Calculated properties

α-cristobalite SiO2(101) at a hydroxyl coverage of 4.9 nm⁻² (one OH per silanol Si), reaction O-H* + SiH2(NMe2)2 → O-SiH2(NMe2)* + HNMe2 (first ligand exchange), 1.63 nm² cell by r2SCAN+rVV10 (remark: this method missed its lab check on barriers; other bonds change too; the saddle may be that of another motion) => E_act, referenced to an intermediate 0.63 eV, transition state energy ETS referenced to the non-interacting reactants -0.68 eV, reverse activation energy from an intermediate 1.35 eV, effective activation barrier E_eff (maximum height of any state above any preceding state, desorption included) 1.12 eV
the reaction Cu(hfac)(cod)* → Cu(CF3C(O)CC(CF3)O)(cod)* + H* on Al-terminated θ-CuAl2(001) precovered with 3.8 CH3 per nm², 1.83 nm² cell, cod: 1,5-cyclooctadiene, hfac: hexafluoroacetylacetonate by RPBE//rev-vdW-DF2 (remark: the surface itself rearranges; the search may have missed a lower arrangement of the layer) => apparent activation barrier, referenced to the gas-phase reactant 2.03 eV
InP (110) surface, no adsorbates, etch step CF4(g) → CF3 (on 1 P) + F (on 1 In) (CF4 breaking its C-F bond), 1.47 nm² cell by r2SCAN+rVV10 (remark: not checked against measurements) => energy barrier from the adsorbed state 2.41 eV, apparent activation barrier relative to the separated reactants 2.16 eV, transition-state energy relative to the final state, ETS − EFS 2.70 eV, overall energy barrier (largest energy rise from any state to any later state) 2.41 eV
theta-aluminum(III) oxide, F_O-F_O complex, charge +1, spin 1/2, on the O site with 3 Al at a mean 1.83 Å and the O site with 3 Al at a mean 1.79 Å, about C1 symmetry, nucleus: Al with 2 O at 1.76 to 1.77 Å and 2 F at 1.85 to 1.90 Å, with the most spin by PBEsol on HSE06 geometries (remark: this charge is never the stable one; the isotropic part lacks core polarization) => ²⁷Al isotropic hyperfine coupling constant 762 MHz, ²⁷Al anisotropic hyperfine constant b (A∥ = a + 2b) 26.8 MHz
bare θ-TaN(0001), ending in Ta, surface Ta atom (bonded to 3 N, and to C of the adsorbate; level with the adsorbate-free surface's top heavy atom) beside reacted HCOOH (split into CH2O (on Ta) and O (on Ta)), coverage 1.12 per nm² by RPBE ΔSCF on r2SCAN+rVV10 geometries (remark: its lab check passed, but had no case like this; the surface is metastable, as it has a lower form; its calibration, in a metal, may not carry over; other products may be lower) => BE(Ta 4f7/2) relative to the Fermi edge with single-line experimental calibration 22.42 eV
B on Si's site near the interface of pseudomorphic Si0.75Ge0.25 on Si(001), 7.5 Å into the Si from interface 1 by HSE06 (remark: one site in one model; shallow levels aren't counted) => charge state stable throughout the band gap of Si0.75Ge0.25 -1 e
vanadium disilicide (VSi2) (P6222), C40 structure, in tension along [0001], other stresses relaxed by r2SCAN (remark: run without spin, though a magnetic state lies lower at the highest stress) => elastic strain energy per atom under a tensile strain of 15% 254.8 meV per atom, elastic strain energy per atom under a tensile strain of 17.5% 323.8 meV per atom, elastic strain energy per atom under a tensile strain of 20% 394.0 meV per atom, elastic strain energy per atom under a tensile strain of 22.5% 463.8 meV per atom, elastic strain energy per atom under a tensile strain of 25% 531.7 meV per atom
As2GaIn, As primary knock-on atom (PKA), CuAu-ordered zinc blende structure, bonded to 2 Ga and 2 In, 144-atom cell at 0 K, kicked along [1 -0.15 -0.7], 42° from pointing at a bonded neighbour, on a line that passes 1.1 Å from the As atom 4.2 Å ahead, one trajectory after a recoil of 15.7 eV by r2SCAN molecular dynamics => kinetic energy of the primary knock-on atom at 61.71 fs 4.60 eV, kinetic energy of the primary knock-on atom at 89.68 fs 2.14 eV, kinetic energy of the primary knock-on atom at 133.34 fs 0.53 eV, kinetic energy of the primary knock-on atom at 200.84 fs 0.69 eV, kinetic energy of the primary knock-on atom at 304.04 fs 0.38 eV, kinetic energy of the primary knock-on atom at 451.29 fs 0.19 eV
elementary step RuF5* + B* ⟶ RuF4* + BF* on B-precovered Ru(0001) at 23.6 B per nm², 1.02 nm² cell by harmonic transition-state theory on r2SCAN+rVV10//rev-vdW-DF2 (remark: the same calculation in rev-vdW-DF2 missed its lab check on clean surfaces' barriers; the surface itself rearranges; the layer rearranges into a higher form than its reference, and a lower one may exist; an adsorbed state may be short-lived; it may split as it lands; the layer has a lower arrangement that the search missed; the search may have missed a lower arrangement of the layer; only an estimate, as no saddle converged; may be too fast, as any rise to the separated fragments isn't counted) => common logarithm of the rate constant of the forward reaction in s⁻¹ per site, at 200 °C and unit coverages 13.0, common logarithm of the rate constant of the forward reaction in s⁻¹ per site, at 300 °C and unit coverages 13.1, common logarithm of the rate constant of the forward reaction in s⁻¹ per site, at 400 °C and unit coverages 13.1
Al4AsSb3 (P-43m), F_Sb center, an ordered alloy by G0W0 from r2SCAN + r2SCAN+rVV10 relaxation energies (remark: spin-orbit coupling matters here, and is left out; a charge may not be stable; not converged with the cell's size; not checked against measurements) => (0/−2) defect level above the top of the valence band 1.50 eV
amorphous indium-zinc oxide (2:1 In:Zn), In atom (with a share of the trapped electrons; neighbours O at 2.15, 2.15, 2.19 and 2.59 Å; nearest metal In at 2.78 Å; 3.63 Å from the defect) at interstitial H (charge -1; as a hydroxyl; nearest metals Zn at 2.4 Å, In at 2.5 Å, Zn at 2.8 Å, Zn at 2.8 Å and Zn at 2.9 Å) by r2SCAN (remark: a learned potential made the glass; it may ionize in a larger cell; metals trap two of the electrons, and in HSE06 such forms are almost never as stable as charge +1; includes a lasting rearrangement of the glass) => increase in s-electron count within the atomic sphere relative to the same atom without the defect 0.18
2-atom magnesium cluster supported on β-Si3N4(10-10) bearing 4.5 NH2 and 4.5 NH per square nanometre, lowest flat-lying form by r2SCAN+rVV10 => r_min(Mg-Mg) within the cluster 3.31 Å, closest contact with a surface N atom 2.22 Å, net Bader charge of the cluster 0.25 e, total Hirshfeld spin moment of the cluster 0.0 Bohr magnetons, cluster–support adhesion energy, E_adh (gas-phase cluster fixed in the adsorbed geometry as reference, positive for binding) 0.74 eV
amorphous In-Ga-Zn oxide (In:Ga:Zn = 5:1:3), Zn atom (bonded to 4 O; 2.99 Å from the defect) at an O vacancy holding two H (charge 0; as two H on metals; the missing O was bonded to 2 In and 2 Zn; nearest metals In at 2.1 Å, Zn at 2.3 Å, In at 2.4 Å, Zn at 2.6 Å and Zn at 3.7 Å) by LAK on r2SCAN geometries (remark: such values missed their lab check; a learned potential made the glass) => zinc-67 quadrupolar coupling C_Q -23.9 MHz
hafnium(III) nitride (HfN) (Fm-3m), freestanding [100]-oriented nanowire, 0.44 nm in diameter,, 6 atoms per repeat, as Hf3N3 by RPBE on rescaled r2SCAN geometries (remark: run without spin, though it may be magnetic) => N(EF) 0.773 states/(eV atom)
the reaction CH3CHCH* → CH2CHCH* + H* on Al-terminated Ni2Al3(10-11) by rev-vdW-DF2 (remark: this method missed its lab check) => activation energy (Ea) relative to the adsorbed reactant state 1.07 eV
Co adatom on Zr(0001) by PBEsol (remark: the same calculation in r2SCAN+rVV10 missed its lab check on metal adatoms; functionals disagree on its spin; one such structure, met by chance) => free-atom-referenced adsorption energy once the atom has entered or restructured the surface -6.377 eV
amorphous indium-gallium oxide (2:1 In:Ga), O atom (bonded to 2 In and 1 Ga at 1.82 to 2.12 Å), defect-free, quenched sample 3 by LAK on r2SCAN geometries (remark: such values missed their lab check; a learned potential made the glass) => NQCC C_Q for ¹⁷O 5.35 MHz
SiH2Cl2 adsorption complex on hydroxylated m-ZrO2(-111) (2.3 terminal OH/nm², 2.3 bridging OH/nm², 2.3 H2O/nm²), coverage 0.75 per nm², intact by rev-vdW-DF2//r2SCAN+rVV10 (remark: not checked against measurements; partly dissociated, with a bond stretched by over 18%; at best metastable, as a reacted form is lower in r2SCAN+rVV10; a bond of the surface opens) => adsorbate binding energy Eb (more negative = stronger binding) -1.13 eV
wolfram (W) (Im-3m), (411) facet, unreconstructed, vicinal to (211) by RPBE on rescaled PBEsol geometries (remark: not checked against measurements) => E_surf 3.6 J/m2; vs experiment: W (Im-3m): mean surface energy 2.9 J/m² (crystal-vapour)
FE Hf0.5Zr0.5O2(001) (Pca2_1) between Si-terminated CoSi2(001) plates with no voltage across them, 8 cation planes thick, ordered alloy, fluorite-type CoSi2 strained to fit the film, abrupt single-domain model, polarization counted from cubic fluorite, with 1 O added for each outermost cation at its top interface, polarized away from the top interface by PBEsol on r2SCAN+rVV10 geometries (remark: not checked against measurements; the electrode is strained by up to 5.1%) => out-of-plane E-field in the film (negative if depolarizing) 0.4 MV/cm
a-SiC:H (42 at.% H, Si40C44H60), reaction Si-C + H2S → Si-SH + H-C of one molecule with one Si-C bond, at one 1.86 Å bond picked as typical, with the attacked Si bonded to 1 H and 3 C, and the leaving C to 4 Si at angles of 95°, 104° and 109° to the bond by transition-state theory on r2SCAN+rVV10 (remark: not checked against measurements; the glass is a bond-switching model; may be several orders of magnitude too high; no tunnelling or back reaction) => base-10 logarithm of the unimolecular rate constant in s⁻¹ for reaction of the pre-reactive complex at 25 °C -32.4, log10 of the rate in s⁻¹, normalized per bond, at the equilibrium gas loading for 1 bar and 25 °C -50.2
amorphous InGaZnO_x (In/Ga/Zn molar ratio 2/3/1), O atom (bonded to 2 Ga; to 2 Ga and 1 Zn without the defect; 2.53 Å from the defect) at an O vacancy with one H 2.0 Å away (charge -1; as H on metal; the missing O was bonded to 1 In and 2 Ga; the metals nearest to the vacant site are In at 1.5 Å, Ga at 2.0 Å, Ga at 2.6 Å, Zn at 3.3 Å and Ga at 3.4 Å) by r2SCAN (remark: not checked against measurements; a learned potential made the glass; it may ionize in a larger cell; metals trap two of the electrons, and in HSE06 such forms are almost never as stable as charge +1; without the cell's charged background, about 0.2 eV higher per unit of positive charge; with the core hole its sign may differ) => O 1s BE shift (initial state only) vs. mean O BE of the defect-free film -0.57 eV, ΔEB(O 1s, initial state) with respect to the same site in the defect-free cell 0.00 eV
Hf replacing Zn, plus added H, near the interface of an amorphous Al2O3 layer on amorphous InGaZn4O7, 2.3 Å into the amorphous InGaZn4O7 from interface 1 by r2SCAN (remark: one site in one model; its depth differs with its charge; not checked against measurements) => hydrogen binding energy (positive when bound, relative to the free atom) for EF at the top of the valence band of amorphous InGaZn4O7 3.82 eV, binding energy Eb referenced to an isolated H atom, positive for a bound state, for the Fermi level at the middle of the amorphous InGaZn4O7 band gap 3.16 eV, dissociation energy for release of a free H atom, EF = E_CBM of a-InGaZn4O7 2.50 eV
4H-carborundum, defect pair of a scandium dopant on a silicon site and a vanadium dopant on a silicon site, on the quasi-cubic site of Si and the quasi-cubic site of Si, net spin 0 μB at charge 0 and 1 μB at charge -1, in a metastable form at charge 0 by DD-r2SCAN (remark: such barriers missed their lab check, and real ones can be far lower) => classical activation energy for electron capture at charge 0, from the CC diagram 1.52 eV, Marcus barrier for electron capture in charge state 0 1.43 eV, classical hole trapping barrier from configuration-coordinate potential energy curves, defect charge -1 before capture 1.42 eV, nonradiative hole capture barrier in the Marcus approximation, charge state -1 before capture 1.27 eV